crystal, system, functional, result
Li/Ga co-doped rocksalt ZnO with 16.7% Li and 16.7% Ga on the cation sites, "stress-free, Zn₃₂Li₈Ga₈O₄₈ SQS supercell, one configuration", r2SCAN+rVV10, average Bader charge per Zn atom 1.33 e; average Bader charge per Ga atom 1.97 e; average Bader charge per Li atom 0.90 e; average Bader charge per O atom -1.37 e
"zb-ZnO:Na,B with Na on 4.17% and B on 4.17% of cation sites", "stress-free, Zn₄₄Na₂B₂O₄₈ SQS supercell, one configuration", r2SCAN+rVV10, average Bader charge per Zn atom 1.28 e; average Bader charge per B atom 2.42 e; average Bader charge per Na atom 0.85 e; average Bader charge per O atom -1.31 e